Computed values

At the r²SCAN+rVV10 level, NaPtIn2 in Fm-3m shows a theoretical band gap of 0.00 eV.

According to HSE, Ba3Mn2As2Te2 in R-3m has a heat of formation of -1.38 eV atom⁻¹.

At the r²SCAN level, monoclinic Bi2 Ca1 O6 Si1 in P21/c, No. 14 shows a heat of formation of -2.25 eV atom⁻¹.

At the r²SCAN level, tetragonal Ba1 Ga5 Si3 in P4mm, No. 99 shows a crystal density of 4.70 g/cm³, an energy relative to competing phases of 163 meV atom⁻¹, an energy of cohesion of 3.48 eV atom⁻¹ and a N(E_F) of 0.25 per eV per atom.

At the r²SCAN level, Cr2Si in P-3m1 shows a heat of formation of -0.11 eV atom⁻¹.

At the r²SCAN level, monoclinic In1 O5 Ru1 Sr1 in C2/c, No. 15 shows a crystal density of 5.42 g/cm³, an energy relative to competing phases of 43 meV atom⁻¹ and an energy of cohesion of 4.98 eV atom⁻¹.

At the the RPA on the bulk modulus (on r²SCAN's orbitals) level, orthorhombic Ir1 Rh4 Zr1 in Cmmm, No. 65 shows a RPA bulk modulus of 244 GPa.

According to r²SCAN, orthorhombic Al2 Fe1 Mn1 in Pmmm, No. 47 has a crystal density of 5.17 g/cm³, an energy relative to competing phases of 29 meV atom⁻¹, an energy of cohesion of 4.04 eV atom⁻¹ and a N(E_F) of 0.40 per eV per atom.

At the HSE06+D3 level, orthorhombic Al2 S4 Ti1 in Pnma, No. 62 shows a volume per atom of 18.2 Å3/atom.

According to r²SCAN+rVV10, monoclinic Au1 F2 Sb1 in C2/m, No. 12 has a heat of formation of -1.39 eV atom⁻¹.

At the r²SCAN level, trigonal Mo1 O1 in P-3m1, No. 164 shows a total magnetic moment per atom of 0.00 μB/atom.

At the r²SCAN+rVV10 level, Pd5Te4 in P-3m1 shows a crystal density of 9.21 g/cm³, an energy relative to competing phases of 114 meV atom⁻¹, an energy of cohesion of 3.85 eV atom⁻¹ and a N(E_F) of 0.52 per eV per atom.

According to r²SCAN+rVV10, tetragonal As4 Cd1 In2 Sn1 in I-42m, No. 121 has a volume per atom of 28.1 Å3/atom.

According to r²SCAN, the (010) monoclinic Au2 Pd1 V3 surface in C2/m, No. 12 has an electron work function of 4.46 eV.

At the r²SCAN level, triclinic Cu1 Se6 V3 in P-1, No. 2 shows a shear modulus of 27 GPa and an elastic modulus (E) of 69 GPa.

According to r²SCANh, monoclinic Ag4 Li6 Mg5 S20 Si5 in Pc, No. 7 has a volume per atom of 20.9 Å3/atom.